Computed values

crystal, space group, system, lab value, functional, remark, surface energy γ [J/m^2]
Ta2NbC3(010) surface, Immm, 9.0 Å film, -, LDA, doubtful: it includes the strain energy of another functional's geometry, 2.04
t-zirconium(IV) oxide(100) surface, -, 9.0 Å film, "ZrO2 (tetragonal, P42/nmc): mean surface energy 0.9 J/m² (nanostructure, surface enthalpy, nanocrystalline samples, area from XRD crystallite size, oxide melt solution calorimetry)", PBE, doubtful: it includes the strain energy of another functional's geometry, 1.37
AgAuCuSn, P3m1, "(11-20) surface, 6.3 Å film", -, PBE+D3, doubtful: it includes the strain energy of another functional's geometry, 1.12
gold(111) surface, -, 7.1 Å film, "Au (fcc, Fm-3m): mean surface energy 1.4 J/m²", r2SCAN+D3(BJ), doubtful: it includes the strain energy of another functional's geometry, 1.20
Al2InGa3Sb6, P31m, "(10-10) surface, 13.1 Å film", -, PBEsol, -, 0.51
ordered Ga0.8Al0.2N(100) surface, I-4, 14.1 Å film, -, PET-MAD-S 1.6 (machine-learned potential), -, 3.70
Ge7C(11-20) surface, P3m1, 7.6 Å film, -, r²SCAN, doubtful: it includes the strain energy of another functional's geometry, 0.64
MgCdSSe(11-20) surface, P3m1, 6.2 Å film, -, MS2, doubtful: it includes the strain energy of another functional's geometry, 0.45